Q: What does r2SCAN give for the (010) facet of alpha-Mg2GeO4 (half a layer of Mg termination above O)?
A: The energy of filled surface states above the top of the valence band is 0.35 eV, the energy separation of unfilled surface states below the conduction-band bottom is 0.29 eV and the average surface stress (fxx + fyy)/2 (positive in tension) is 0.6 N/m.

Q: What does r2SCAN give for a neutral Pt monovacancy in skutterudite SrPt4Ge12 (Pt-rich conditions) (remark: ends as Ge on Pt's site beside a vacancy of Ge)?
A: The defect formation energy (no ionic relaxation) is 3.52 eV and the ΔM_tot is 0.0 Bohr magnetons.